Task: estimate the r2SCAN meta-GGA result for the complex formed by an O vacancy and a Ba substitutional on Hf in monoclinic HfO2 (O site, CN = 3 (Hf), d_avg = 2.08 Å, M = 0 μB (q = +2), 1 μB (q = +1)) (remark: one charge is never the lowest (negative U); one vibration describes it poorly; the host also self-traps holes; from an extrapolated curve; such barriers missed their lab check, and real ones can be far lower).
Answer: classical hole trapping barrier from configuration-coordinate potential energy curves, defect charge +1 before capture 0.77 eV and hole capture barrier from Marcus theory (initial charge state +1) 0.85 eV

Task: estimate the DD-r2SCAN result for N on O's site in hexagonal La2O3 (P-3m1) (net spin 0 μB at charge +1 and 1 μB at charge 0, in a metastable form at charge 0) (remark: one charge is never the lowest (negative U); from an extrapolated curve; such barriers missed their lab check, and real ones can be far lower).
Answer: electron capture barrier E_b (classical, CCD, initial charge state q = +1) 0.00 eV

Q: What does HISS give for a C substitutional on O in α-Al2O3 (No. 167) (μ_tot(q = +3) = 1 μB, μ_tot(q = +2) = 0 μB) (remark: it has rearranged away from the named sites; such barriers missed their lab check, and real ones can be far lower)?
A: The classical hole trapping barrier from configuration-coordinate potential energy curves, defect charge +2 before capture is 0.19 eV and the hole capture barrier from Marcus theory (initial charge state +2) is 0.18 eV.

Q: What does HISS give for the complex formed by a N vacancy and a Hf substitutional on Si in β-Si3N4 (N site with Si coordination number 3 and average bond distance 1.73 Å, supercell moment 0 μB for charge +3, 1 μB for charge +2, metastable atomic arrangement for charge +2) (remark: one charge is never the lowest (negative U); one vibration describes it poorly; such barriers missed their lab check, and real ones can be far lower)?
A: The classical hole trapping barrier from configuration-coordinate potential energy curves, defect charge +2 before capture is 0.15 eV and the hole capture barrier from Marcus theory (initial charge state +2) is 0.12 eV.

Q: What does HISS give for the complex formed by a Cl substitutional on C and an As substitutional on Si in 4H-SiC (Si on h and C on k, m = 0 μB at charge +2, m = 1 μB at charge +1, q = +1 in a metastable configuration) (remark: such barriers missed their lab check, and real ones can be far lower)?
A: The classical hole trapping barrier from configuration-coordinate potential energy curves, defect charge +1 before capture is 2.33 eV and the hole capture barrier from Marcus theory (initial charge state +1) is 1.69 eV.

Task: estimate the DD-r2SCAN result for a Ti substitutional on Hf in ordered Hf0.5Zr0.5O2 (No. 7) (μ_tot(q = -1) = 1 μB, μ_tot(q = -2) = 2 μB) (remark: from an extrapolated curve; such barriers missed their lab check, and real ones can be far lower).
Answer: electron capture barrier E_b (classical, CCD, initial charge state q = -1) 0.00 eV

Q: What does HISS give for a Tc substitutional on Al in wurtzite AlN (No. 186) (total magnetic moment 4 μB for q = 0 and 5 μB for q = -1, metastable configuration at q = 0) (remark: such barriers missed their lab check, and real ones can be far lower)?
A: The electron capture barrier E_b (classical, CCD, initial charge state q = 0) is 0.77 eV, the Marcus barrier for electron capture in charge state 0 is 0.79 eV and the hole capture barrier from Marcus theory (initial charge state -1) is 2.11 eV.

Task: estimate the HISS result for a Sc substitutional on Sn in rutile SnO2 (No. 136) (μ_tot(q = +1) = 2 μB, μ_tot(q = 0) = 1 μB) (remark: such barriers missed their lab check, and real ones can be far lower).
Answer: electron capture barrier E_b (classical, CCD, initial charge state q = +1) 0.46 eV, Marcus barrier for electron capture in charge state +1 0.48 eV, classical hole trapping barrier from configuration-coordinate potential energy curves, defect charge 0 before capture 0.04 eV and hole capture barrier from Marcus theory (initial charge state 0) 0.04 eV